* clean ruthenium (0001) versus OH-terminated amorphous TiO2 (4.1 OH/nm²), initial uptake of bis(ethylcyclopentadienyl)ruthenium after the inhibitor acetic acid (100 Pa; a layer with a one-molecule gap in each cell wherever it stays), gas-phase precursor at a pressure of 10 Pa: transition-state theory on r²SCAN+rVV10 (no better than guessing on published processes) (remark: this method missed its lab check on sticking probabilities; first steps on ideal surfaces, not a film's selectivity; one patch of a glass that a learned potential made; this approach missed its lab check on selectivity; uptake on Ru(0001) is rough; uptake on TiO2 is rough) log10 of the Ru(0001)/TiO2 uptake rate ratio at 150 °C 10.9, log10 of the Ru(0001)/TiO2 uptake rate ratio at 250 °C 9.2, log10 of the Ru(0001)/TiO2 uptake rate ratio at 350 °C 7.5